Calculated properties

RPBE//rev-vdW-DF2 run on CH2CHCHCO adsorbed on the Rh (111) facet (remark: the same calculation in rev-vdW-DF2 missed its lab check) finished: Ead (negative = bound) = -1.44 eV, E_form (ref. CH4(g), H2O(g), H2(g)) = 5.28 eV
ωB97X-D3(BJ) run on activated complex of the gas-phase reaction in which SiH2Cl2 silylates HfF4 to yield Hf(SiHCl2)F3 and HF, singlet PES finished: magnitude of ν_imag = 225 1/cm, Hf–Cl bond length (additional bond between the reactants) = 2.70 Å, MBO(Hf–Cl) for the additional bond between reactants 1 and 2 = 0.35, Σq_Hirshfeld (atoms of reactant 1) = -0.14 e
HSE06 at r²SCAN's lattice run on HfZrO4 in Pc, no. 7, C–H defect pair (C(O)–H(i)), polar orthorhombic phase, Hf and Zr in alternate (001) planes, charge +1, at a 3-fold site of O, C1 symmetry, local vibrational mode: the 2nd highest of 4, a bend or wag of H across its bond to C (remark: the structure may be metastable in r2SCAN) finished: mode frequency (harmonic) = 1262 1/cm
r²SCAN run on a-In–Ga–Zn–O with cation ratio In:Ga:Zn = 3:1:2, O atom (neighbours Zn at 1.92 Å (which has 4 O), Zn at 2.08 Å (4 O), In at 2.17 Å (6 O), In at 2.24 Å (5 O); 1.94 Å from the defect) at an O vacancy (charge +2; the missing O was bonded to 2 In and 1 Zn; nearest metals Zn at 2.0 Å, In at 2.3 Å, In at 2.6 Å, Ga at 3.2 Å and Zn at 3.3 Å) (remark: not checked against measurements; a learned potential made the glass; without the cell's charged background, about 0.2 eV higher per unit of positive charge; with the core hole its sign may differ) finished: initial-state O 1s core-level binding energy shift relative to the O average in the defect-free film = 0.63 eV, initial-state oxygen 1s core-electron binding energy minus that of the same atom without the defect = 1.37 eV
HSE06 run on 4H-SiC in P6_3mc, no. 186, B–vacancy defect pair (B(Si)–V(C)), on the hexagonal site of C and the quasi-cubic site of Si, magnetic moment 0 μB at charge +1 and 1 μB at charge 0, metastable configuration at charge +1 (remark: such energies were too low in their lab check) finished: photon energy of vertical emission on electron capture at charge +1, if radiative = 0.59 eV, vertical optical transition energy for electron ionization at q = 0 = 1.54 eV, vertical emission energy for radiative capture of a hole by the defect in charge state 0 = 1.61 eV, vertical excitation energy from the VBM to the defect level, initial charge state +1 = 2.55 eV
r²SCAN run on bixbyite Y2O3, vacancy–H defect pair (V(Y)–H(i)), minimum-energy configuration at every charge state (remark: not checked against measurements) finished: relaxation volume for q = -2, EF at the VBM = 6.6 Å^3, relaxation volume for q = -2, EF at the CBM = -2.1 Å^3, lower bound over defect orientations of the formation energy change per unit tensile biaxial strain in the (001) plane, charge -2, Fermi level at VBM = -96 meV/%, max. slope of formation energy vs. (001) biaxial tensile strain across orientational variants of the defect, q = -2, EF = VBM = -30 meV/%, dE_f/dε for uniaxial stress ∥ [110] (ε > 0 in tension, q = -2, EF = E_VBM, min. over orientations) = -50 meV/%, maximum strain derivative of the defect formation energy over orientations, uniaxial tension along [110], charge state -2, Fermi level at the VBM = 26 meV/%
PBEsol run on Pca2₁ HfO2 with 6.25% Ce on the cation sites, (111)-oriented film, ε = +3% (biaxial), one Hf30Ce2O64 special quasirandom structure, monodomain, x1 along the long cell axis, x3 along P referenced to fluorite (remark: not checked against measurements; functionals disagree widely) finished: piezoelectric constant e33 = -1.83 C/m²
ωB97M-V//ωB97X-D3(BJ) run on the gas-phase dissociation AsH2(NEt2)⁺ → AsH(NEt2) + H⁺ (remark: not checked against measurements; the ion is at best metastable) finished: dissociation energy at 0 K = 8.71 eV
RPBE on r²SCAN geometries run on Ti in P63/mmc, Fe on Ti's site at the I2 stacking fault on (0001) (remark: not checked against measurements) finished: segregation energy at the site closest to the fault plane (negative = bound) = -0.158 eV
non-spin-polarized r²SCAN+rVV10//rev-vdW-DF2 run on reaction C2H5* → CH3* + CH2* on hexagonal MoSi2(10-11) (remark: the same calculation in rev-vdW-DF2 missed its lab check; these minima needn't be the lowest) finished: ETS − E_min, with min the local minimum just before the transition state = 2.181 eV, reverse barrier from the local minimum just after the transition state = 1.473 eV
RPBE//rev-vdW-DF2 run on the reaction MoONCl* + H* → MoON* + HCl* on Mo/N-terminated β-Mo2N(001) (remark: this method puts whole depositions too far uphill) finished: reaction energy relative to isolated adsorbed species, without coadsorbate interactions = 2.43 eV
binary-encounter-Bethe (BEB) theory on Hartree-Fock orbitals with an ωB97M-V threshold run on gaseous W(CO)4(PH3), name: tetracarbonyl(phosphine)tungsten (remark: not checked against measurements; Hartree-Fock's electronic state may differ from DFT's) finished: total electron ionization (EI) cross-section maximum = 20.8 Å², electron energy at which the ionization cross section peaks = 80 eV
r²SCAN+rVV10//rev-vdW-DF2 run on CuAl2 in I4/mcm, no. 140, (111) surface, outer planes as cut: Cu2/Al/Al2/Al at depths of 0.0/0.2/0.8/1.4 Å, axes: 6.0 × 6.0 × 4.9 Å (remark: not checked against measurements) finished: electron work function = 4.4 eV
RPBE ΔSCF on r²SCAN+rVV10 geometries run on gaseous aluminium tribromide (AlBr3), Br atom (bonded to Al; one of 3 alike), isolated, in vacuum (remark: its lab check passed, but lacked some of these elements) finished: Br 3d5/2 ionization potential (IP, relative to vacuum, aligned to one experimental line) = 76.36 eV, Br 3d5/2 binding energy shift relative to Br bonded to H in gas-phase HBr = -1.00 eV
PW6B95-D3(BJ)//ωB97X-D3(BJ) run on bimolecular gas-phase exchange MoF6 + SiH2I2 → MoF5I + SiH2FI (remark: not checked against measurements) finished: enthalpy of activation at 298 K (singlet pathway, from separated reactants) = 75.8 kJ mol⁻¹
harmonic transition-state theory on RPBE//rev-vdW-DF2 run on reaction Mo(EtCp)* + O* → Mo(cyclo[C(CHCH3)CHCHCHCH])* + OH* on Mo(110) (remark: the barrier may be too low, as DFT didn't follow the whole path) finished: common logarithm of the rate constant of the forward reaction in s⁻¹ per site, at 200 °C and unit coverages = -2.1, common logarithm of the rate constant of the forward reaction in s⁻¹ per site, at 300 °C and unit coverages = 0.4, common logarithm of the rate constant of the forward reaction in s⁻¹ per site, at 400 °C and unit coverages = 2.2, log10(k_rev/s⁻¹) at 300 °C, per site at unit coverages = 6.9
PBE0-D3(BJ)//ωB97X-D3(BJ) run on gaseous RuMeCl2, name: dichloro(methyl)ruthenium (remark: not checked against measurements) finished: VIE = 9.16 eV, vertical first electron affinity = 2.24 eV, adiabatic electron affinity = 2.38 eV, vertical detachment energy (VDE) of the anion = 2.52 eV
PBEsol run on grain boundary diffusion of C in bcc W along the Σ3(112)[1-10] symmetric tilt boundary (remark: the same calculation in r2SCAN missed its lab check) finished: Ea along [1-10], with any defect formation energy included = 2.48 eV, Ea along [11-1], with any defect formation energy included = 2.71 eV, activation energy in the easiest direction minus the bulk value = 0.92 eV, activation energy in the easiest direction minus the bulk value, plus the segregation energy = -0.75 eV
r²SCAN+rVV10 run on (101) surface of α-cristobalite SiO2 with a single-silanol density of 4.9 nm⁻², etch step (*O)3GeF + HF(g) → (*O)2GeF2 + *OH (HF breaking the Ge-O back bond; Ge in place of the reacting Si atom), supercell cross-section 1.63 nm² finished: zero-point energy correction to the barrier relative to the adsorbed reactant = -0.07 eV, transition-state ZPVE relative to that of the separated reactants = 0.01 eV, ZPE correction to E_ads (before reaction) = 0.08 eV, ZPE correction to ΔE_rxn (product relative to separated reactants) = 0.08 eV
r²SCAN+rVV10//rev-vdW-DF2 run on surface reaction Ti(NH)Br_ads → Ti(NH)_ads + Br_ads on TiN(100), N/Ti termination (remark: this method puts whole depositions too far uphill) finished: reaction energy relative to isolated adsorbed species, without coadsorbate interactions = 1.51 eV
r²SCAN run on zinc-blende GaP in F-43m, O on P's site, charge +1 finished: off-center displacement of O = 0.38 Å
ωB97M-V//ωB97X-D3(BJ) run on gas-phase dissociation Zr(CF3)(OMe)3 → Zr(OMe)3 + CF3 (remark: not checked against measurements) finished: dissociation energy at 0 K = 3.33 eV
LDA run on Ca-alloyed RP Sr2TiO4 (4 Sr → Ca per 4 f.u.), lowest arrangement found, stress-free, space group P-421m, the ideal Ruddlesden-Popper cell's axes a ≤ b, single domain at 0 K and fixed strain (remark: the same calculation in r2SCAN+rVV10 missed its lab check) finished: large-signal εr (E ∥ b, ±1 MV/cm) = 58.0, P_ind along b at 1 MV/cm = 5.05 μC/cm2, dielectric energy density at an applied field of 1 MV/cm in the b direction = 2.49 J/cm³
optB86b-vdW run on antiparallel-stacked SnSe2 bilayer (interlayer sliding, AbC AcB → AbC BaC), in-plane lattice strained -4% along both axes, site letters run upward, cations lowercase and anions uppercase (remark: not checked against measurements) finished: unit-cell parameter frozen at the single-layer value for the imposed strain = 3.678 Å, change in the electrostatic potential step (top vacuum minus bottom vacuum) = -37.6 mV, reversible 2D polarisation P⊥ (half the absolute change in perpendicular dipole moment per unit area) = 0.166 pC/m, 2D elastic coefficient C11 for an individual layer = 85.0 N/m, 2D elastic coefficient C12 for an individual layer = 26.1 N/m
harmonic transition-state theory on optB88-vdW//rev-vdW-DF2 run on reaction Ru(Me-amd)2(CO)2* → Ru(CH3NC(CH3)NCH2)(Me-amd)(CO)2* + H* on Ru/Si-terminated CsCl-type RuSi(110), Me-amd: N,N'-dimethylacetamidinate (remark: the same calculation in rev-vdW-DF2 missed its lab check on barriers; no saddle, and the path may rise further) finished: log10 of the forward rate coefficient in s⁻¹ at 200 °C = 6.5, log10 of the forward rate coefficient in s⁻¹ at 300 °C = 7.6, log10 of the forward rate coefficient in s⁻¹ at 400 °C = 8.3, log10(k_rev/s⁻¹) at 300 °C, per site at unit coverages = -2.5, reactive sticking coefficient at 300 °C (log10) = -2.5
r²SCAN run on F on O's site in amorphous In-Ga-Zn oxide (In:Ga:Zn = 1:3:2), at an O site originally bonded to Ga at 1.82 Å, Ga at 1.83 Å, Zn at 1.99 Å (remark: a learned potential made the glass; not checked against measurements; one site in one model) finished: V_O filling energy per ½F2 (charge 0 vacant, +1 occupied, εF at the CBM, negative if energy is released) = -3.97 eV, V_O filling energy per ½F2 (charge +2 vacant, +1 occupied, εF at the CBM, negative if energy is released) = -5.37 eV
HSE06 on r²SCAN geometries run on amorphous InGaZnO4, O atom (bonded to 3 In; 3.65 Å from the defect) at interstitial H (charge +1; as a hydroxyl; nearest metals Zn at 2.3 Å, Zn at 2.3 Å, Zn at 2.5 Å, In at 2.6 Å and Ga at 2.9 Å) (remark: such values missed their lab check; a learned potential made the glass) finished: ¹⁷O C_Q = 5.33 MHz
r²SCAN run on an extra K atom in amorphous Zn2SiO4, charge +1, mean over cells (remark: not checked against measurements; a learned potential made the glass; a lower path may be missing) finished: overall barrier to travel 10 Å from the most stable position = 2.55 eV
scalar-relativistic r²SCAN run on isolated neutral Li–Xe atom pair, lowest-lying state found, rV(r)/(Z_1Z_2) in atomic units (remark: not checked against measurements) finished: screening function at r = 0.35 Å = 0.143, screening function at r = 0.4 Å = 0.118, screening function at r = 0.45 Å = 0.0998, screening function at r = 0.5 Å = 0.0850, screening function at r = 0.6 Å = 0.0619, screening function at r = 0.7 Å = 0.0451
HISS + one-dimensional multiphonon theory with HSE06 coupling run on diamond cubic Si in Fd-3m, Be on Si's site, net spin 1 μB at charge -1 and 0 μB at charge -2 (remark: other routes probably dominate; such values missed their lab check badly, and real capture can be far faster) finished: direct multiphonon-emission cross section for conduction-band electron capture at 300 K, q = -1 = 8.5e-21 cm²
PBE0-D3(BJ)/SMD//B3LYP-D4 run on acid hydrolysis of the Si–N bond in the silicon nitride cluster model Si(NHSiH3)(OH)2-NHSiH3 by H3O⁺ in aqueous solution, 3 added explicit waters, c(etchant) = 1 mol/L, along the associative path (remark: this method missed its lab check; no saddle was found, so a constrained structure stands in for it) finished: free energy of the Si–N bond-breaking transition state TS4 relative to the isolated reactants at 25 °C = 15.2 kJ mol⁻¹
r²SCAN+rVV10 run on hydrogenated amorphous silicon carbonitride (SiCN:H) with 39% H (modelled as Si36N22C28H54), reaction Si-CH3 + HCl → Si-Cl + CH4 of one molecule with one Si-CH3 bond, at one 1.87 Å bond picked as typical, with the attacked Si bonded to 1 H and 3 C, and the leaving C to 3 H and 1 Si at angles of 105°, 113° and 114° to the bond, in the product (remark: the glass is a bond-switching model) finished: interatomic distance from the attacked Si center to the Cl of the reacting molecule = 2.09 Å